## α-cristobalite SiO₂(101) slab with 4.9 single Si–OH groups per square nanometer of surface, reaction Mg-O-H* + InMe3 → Mg-O-InMe2* + CH4 (next cycle's ligand exchange; following O-H* + MgCp2 → O-Mg(C5H5)* + CpH and then O-Mg(C5H5)* + H2O → O-Mg(OH)* + CpH; the grafted Mg is bonded to two O and one OH of the surface), cell area 1.63 nm²
transition-state theory on rev-vdW-DF2//r²SCAN+rVV10 results
remark: r2SCAN+rVV10 missed its lab check on barriers; the reference surface relaxed to a lower form; the starting fragment isn't quite the equation's
log10 of the rate constant of crossing the barrier in s⁻¹ (from the adsorbed state, 100 °C): 10.5
log10 of the rate constant of crossing the barrier in s⁻¹ (from the adsorbed state, 200 °C): 11.0
log10 of the rate constant of crossing the barrier in s⁻¹ (from the adsorbed state, 300 °C): 11.4
log10 of the rate constant of crossing the barrier in s⁻¹ (from the adsorbed state, 400 °C): 11.6